| compound | space group | functional | remark | result |
|---|---|---|---|---|
| Sr-Pb compound Sr2Pb | Fm-3m | DFT (r2SCAN) | - | hole effective mass (harmonic mean over directions) 0.541 m_0 |
| BaSrCdAs2 (barium strontium cadmium arsenide) | Cmc2_1 | optB88-vdW | - | hole effective mass (harmonic mean over directions) 0.227 m_0 |
| La3YS6 (lanthanum yttrium sulfide) | P3m1 | DFT-PBEsol | - | hole effective mass (harmonic mean over directions) 0.459 m_0; GH 20.26 GPa; E_Hill 54.97 GPa; elastic stiffness constant C11 103.0 GPa; elastic stiffness constant C12 68.10 GPa |
| CsRb2Ir3Se6 (cesium rubidium iridium selenide) | Cm | optB88-vdW | - | hole effective mass (harmonic mean over directions) 0.877 m_0 |
| ZnSiO3 (zinc metasilicate) | Amm2 | DFT-PBEsol | doubtful | hole effective mass (harmonic mean over directions) 1.804 m_0 |
| Na4Hg4TeSe3 | Cm | DFT-PBEsol | - | hole effective mass (harmonic mean over directions) 0.741 m_0; ω_max(Γ) of the simulation cell 223.3 1/cm; enthalpy of mixing ΔH_mix from the C2/m end members NaHgSe and NaHgTe 1.381 meV atom⁻¹ |
| Pb3WO6 | C2/m | DFT (r2SCAN) | - | hole effective mass (harmonic mean over directions) 0.568 m_0; ω_max(Γ) of the simulation cell 781.8 1/cm |
| post-aragonite strontium carbonate | - | revTPSS | - | hole effective mass (harmonic mean over directions) 1.669 m_0 |
| Al2B2AsP3 | Pm | r²SCAN+D3(BJ)+SOC | - | hole effective mass (harmonic mean over directions) 0.421 m_0; enthalpy of mixing ΔH_mix from the Pmn21 end members AlBP2 and AlBAs2 -15.66 meV atom⁻¹ |
| Ba2SnPbO6 | Fm-3m | sX-LDA | doubtful | hole effective mass (harmonic mean over directions) 0.562 m_0 |
| Mg2Cd3SeS4 | Cm | DFT-PBEsol | - | hole effective mass (harmonic mean over directions) 0.433 m_0; GH 17.12 GPa; E_Hill 46.71 GPa; ω_max(Γ) of the simulation cell 345.1 1/cm; enthalpy of mixing ΔH_mix from the Cm end members Mg2Cd3Se5 and Mg2Cd3S5 10.27 meV atom⁻¹; Poisson's ratio (Voigt–Reuss–Hill average) 0.364 |
| Cd3SnTe4 | I-42m | mBEEF | - | hole effective mass (harmonic mean over directions) 0.669 m_0 |
| Rb2Mg2PBi | P4mm | r²SCAN+D4 | - | hole effective mass (harmonic mean over directions) 0.503 m_0 |
| CsRb3S2 | P-4m2 | r²SCAN-L | - | hole effective mass (harmonic mean over directions) 2.507 m_0 |
| BaNiZnBr6 (barium nickel zinc bromide) | P312 | WC | doubtful | hole effective mass (harmonic mean over directions) 1.992 m_0 |
| Cu2ScInS3Te | P1 | hybrid DFT (HSE06) | - | hole effective mass (harmonic mean over directions) 0.498 m_0 |
| Fr6Te2SeS | P3 | DFT (r2SCAN) | - | hole effective mass (harmonic mean over directions) 1.300 m_0; ω_max(Γ) of the simulation cell 365.0 1/cm; enthalpy of mixing ΔH_mix from the P-6 end members Fr3TeSe and Fr3TeS 3.405 meV atom⁻¹ |
| Ga2AlBAs4 | R3m | DFT (r2SCAN) | - | hole effective mass (harmonic mean over directions) 0.143 m_0 |
| CdAlAsO | Pca2_1 | r²SCAN+rVV10 | - | hole effective mass (harmonic mean over directions) 0.579 m_0 |
| BaSnN2 (barium tin nitride) | I-42d | SOGGA | - | hole effective mass (harmonic mean over directions) 1.208 m_0; GH 33.12 GPa; E_Hill 88.30 GPa; elastic stiffness constant C11 201.1 GPa; elastic stiffness constant C12 70.00 GPa |
| SrBi2S4 | Cmcm | DFT-PBEsol | doubtful | hole effective mass (harmonic mean over directions) 0.326 m_0 |
| SrCaBr4 (strontium calcium bromide) | Cmmm | TASK | - | hole effective mass (harmonic mean over directions) 2.119 m_0 |
| Rb2In2SiGe3O12 | P1 | DFT (r2SCAN) | doubtful | hole effective mass (harmonic mean over directions) 4.125 m_0 |
| BaCdLa2O5 (barium cadmium lanthanum oxide) | Immm | DFT-PBEsol | - | hole effective mass (harmonic mean over directions) 1.024 m_0 |